rev-vdW-DF2 predicts that a free-standing 2D crystal of PtSnSe4 in P2_1/m, #11 (2 layers thick) has an electron affinity of 4.93 eV.
HSEsol predicts that CrAgSTe in Cm, #8 has a net spin moment of 0.75 μB/atom.
DFT-PBEsol predicts that In2Te5 in I4/m, #87 has a crystal density of 6.196 g/cm3, an average distance from each atom to its closest neighbor of 2.856 Å, a length of lattice vector a of 7.986 Å, a lattice parameter c of 7.292 Å and an average nearest-neighbor distance around In (CN = 4) of 2.829 Å.
DFT-PBEsol gives a (001) slab of alpha-cristobalite SiO2 (t_film = 5.3 Å) (remark: doubtful) a film thickness t from the outermost nuclear positions of 4.122 Å.
DFT-PBE predicts that Pb2TeS in P4/mmm, #123 has a V/N of 31.5 Å3/atom.
DFT-PBEsol predicts that a (110) slab of Li4NH in I4_1/a, #88 (t_film = 5.1 Å) has an electron affinity of 1.72 eV.
DFT-PBEsol predicts that a substitutional gallium impurity at the aluminum site (Ga_Al) (site 4 of 4) in Al4As3Sb in Cm, #8 (+1.2% biaxial strain in the (10-10) plane (indexed on the ordered cell), 1 in 16) has a length of lattice vector a of 7.053 Å, a unit-cell parameter b of 4.149 Å, a lattice parameter c of 13.78 Å, a mean dopant–neighbour distance over the 4 closest atoms of 2.546 Å and a relative variation of the volume per atom of -0.023 %.
DFT-r2SCAN predicts that a substitutional gallium impurity at the silicon site (Ga_Si) (site 1 of 2) in MoSiC2 in P3m1, #156 (x_Ga = 25%) has an electronic DOS in a window of about ±0.4 eV centered on the Fermi energy of 0.416 states/eV per atom.
PBEsol+D3 gives a (11-20) slab of AlLiS2 in P3m1, #156 (t_film = 11.3 Å) an ionization potential of 5.89 eV.
DFT-HSE06 predicts that a (11-20) slab of Zn3GeO4 in R3m, #160 (t_film = 8.5 Å) has an electron affinity of 4.07 eV.
DFT-PBEsol predicts that a (001)-oriented film of CuAl2 (approximately 13 Å thick, {111} in cubic notation, with nickel replacing the outermost copper) has an electronic DOS in a window of about ±0.2 eV centered on the Fermi energy of 0.431 states/eV per atom.
PBEsol+D3(BJ) predicts that a sheet of NaAgBi2Cl8 has an electron affinity of 4.65 eV.
PBE0@PBE gives a (110) slab of thortveitite-type Cd2As2O7 (t_film = 5.6 Å) an ionization potential of 9.23 eV.
PW91 gives the (111) surface of Co in Fm-3m (12.0 Å film) a net spin moment of 1.64 μB/atom.
DFT-PBE gives a neutral missing oxygen atom (v_O) in delafossite ScCuO2 in R-3m, #166 (28 atoms per supercell, pure elements as reference) (remark: doubtful: it includes the strain energy of another functional's geometry) a defect formation enthalpy ΔH_f of 4.96 eV.
SevenNet-l3i5 (machine-learned potential) predicts that neutral oxygen in an interstitial position (O_i) in AlTi2N MAX phase (32 atoms per supercell, pure elements as reference) has a defect formation enthalpy ΔH_f of -2.93 eV.
GLLB-SC gives AlGaN2 in Pmc2_1, #26 a calculated lowest direct bandgap of 4.753 eV.
DFT-PBE predicts that a (11-20) slab of NiPdGe in P3m1, #156 (t_film = 6.1 Å) has an electronic DOS in a window of about ±0.2 eV centered on the Fermi energy of 0.598 states/eV per atom.
mBJ gives a substitutional indium impurity at the tin site (In_Sn) in SnGeSe4 in I-4, #82 ((001)-oriented, in-plane biaxial strain of +1.5%, 1 of 5 sites doped) a total spin moment per cell of 1 μB and a highest spin moment of any atom of 0.123 μB.
DFT-PBE predicts that NbTaMo2 in Fm-3m has a V/N of 16.9 Å3/atom.
r2SCANh predicts that a substitutional tellurium impurity at the iodine site (Te_I) in PtCs2IBr3 in Amm2, #38 (substituted fraction x = 1/4) has a calculated E_LUMO − E_HOMO of 1.103 eV, a total spin moment per cell of 1 μB and a highest spin moment of any atom of 0.391 μB.
DFT-PBEsol predicts that a substitutional magnesium impurity at the silver site (Mg_Ag) in Ag2La in Imma, #74 (substituted fraction x = 1/16) has an electronic DOS in a window of about ±0.4 eV centered on the Fermi energy of 0.793 states/eV per atom.
DFT-PBE predicts that neutral aluminum on the phosphorus site (Al_P) (next to 1 Al and 3 Ga) in AlGa5P2As4 in Pm, #6 (24 atoms per supercell, pure elements as reference) (remark: doubtful: it includes the strain energy of another functional's geometry) has a defect formation enthalpy ΔH_f of 2.91 eV.
DFT (LDA) gives a neutral missing sulfur atom (v_S) (site 2 of 3) in a sheet of Nb2PdS6 (27-atom supercell) a WF of 5.90 eV.